First-principles data

With r2SCAN+rVV10, we obtain for hexagonal CdS (0001)A grown on rhombohedral NiTiO<sub>3</sub> (0001) a work per unit area to separate the interface into two free surfaces of 0.90 J/m², a shortest interatomic distance across the interface of 2.29 angstrom and an interface dipole (ID) of 0.31 eV.
With r2SCAN+rVV10, we obtain for rhombohedral BiI<sub>3</sub> (01-12) grown on monoclinic Bi<sub>2</sub>In<sub>4</sub>S<sub>9</sub> (100) a work per unit area to separate the interface into two free surfaces of 0.15 J/m², a shortest interatomic distance across the interface of 2.91 angstrom and an interface dipole (ID) of -0.20 eV.
With r2SCAN+rVV10, we obtain for Pmc21 AlInN2(010) [wurtzite (10-10)] on P42/mnm MnF2(110) a work per unit area to separate the interface into two free surfaces of 0.91 J/m², a shortest interatomic distance across the interface of 2.11 angstrom and an interface dipole (ID) of -1.20 eV.
With r2SCAN+rVV10, we obtain for body-centered tetragonal In (110) grown on cubic SrTe (100) (remark: this method failed a lab check: work of separation) a work per unit area to separate the interface into two free surfaces of 0.45 J/m².
With r2SCAN+rVV10, we obtain for α-Ge<sub>3</sub>N<sub>4</sub> (10-10) grown on chalcopyrite CuAlTe<sub>2</sub> (110) a work per unit area to separate the interface into two free surfaces of 1.28 J/m², a shortest interatomic distance across the interface of 1.81 angstrom and an interface dipole (ID) of -0.13 eV.
With r2SCAN+rVV10, we obtain for tetragonal BaWO<sub>4</sub> (001) grown on TiSi2-type RuAl<sub>2</sub> (001) a work per unit area to separate the interface into two free surfaces of 0.76 J/m², a shortest interatomic distance across the interface of 1.92 angstrom and an interface dipole (ID) of -1.44 eV.
With r2SCAN+rVV10, we obtain for orthorhombic Ni<sub>2</sub>Ge (100) grown on orthorhombic HfTe<sub>5</sub> (010) a work per unit area to separate the interface into two free surfaces of 0.84 J/m², a shortest interatomic distance across the interface of 2.42 angstrom and a contact potential of 0.19 eV.
Calculations on β-Ba<sub>2</sub>TiO<sub>4</sub> (10-1) grown on cubic Si (110) with r2SCAN+rVV10 yield a work per unit area to separate the interface into two free surfaces of 1.68 J/m², a shortest interatomic distance across the interface of 1.70 angstrom and an interface dipole (ID) of -2.99 eV.
With r2SCAN+rVV10, we obtain for bcc W (111) grown on rhombohedral YOF (0001) (remark: this method failed a lab check: work of separation) a work per unit area to separate the interface into two free surfaces of 0.70 J/m².
With r2SCAN+rVV10, we obtain for orthorhombic Ti<sub>3</sub>B<sub>4</sub> (001) grown on post-perovskite CaPtO<sub>3</sub> (011) (remark: this method failed a lab check: work of separation) a work per unit area to separate the interface into two free surfaces of 5.64 J/m².
With r2SCAN+rVV10, we obtain for Ta (110) in contact with spinel-type ZnGa<sub>2</sub>O<sub>4</sub> (001) (remark: this method failed its lab check) a reversible work per unit area to separate the interface into two free surfaces of 2.12 J/m², a work of adhesion (limited to the metal's work of cohesion) of 2.12 J/m² and a contact angle of 105 °.
With r2SCAN+rVV10, we obtain for orthorhombic GeSe (100) grown on cubic BaO (100) a work per unit area to separate the interface into two free surfaces of 0.61 J/m², a shortest interatomic distance across the interface of 1.79 angstrom and an interface dipole (ID) of 1.70 eV.